Calculated properties

We ran r2SCAN+rVV10 on the band of the C-H stretch of CH bonded to two C and Ru (mixed with the antisymmetric C-H stretch of CH3 bonded to C; one mode per cell) at the reacting site after the step O-H* + Ru(EtCp)(dmpd) → O-Ru(dmpd)* + EtCpH (dmpd = 2,4-dimethylpentadienyl) on low-cristobalite SiO2(101) (single-silanol coverage: 4.9 nm⁻²) (1.6 nm² cell) (remark: the product may have lower forms) and found that its mean length of the stretching bonds is 1.089 Å, its Cartesian force constant between the bond's two atoms (along the bond) is 31.0 eV/Å² and its share of the named motion in the band is 56 %.